Computed values

According to DFT (PBEsol), GaIn2BN4 (space group Pm) has a mean electron mass of 0.14 m_e.
At the DFT (PBEsol) level, Sr2CaMoO6 (space group I4/m) shows a mean electron mass of 0.95 m_e.
At the DFT (r2SCAN) level, ZrTiCa2O6 (space group P4/mmm, no. 123) shows a mean electron mass of 0.64 m_e.
According to DFT (PBEsol), cesium tetrabromomercurate (space group P2_1, no. 4) has a mean electron mass of 0.46 m_e.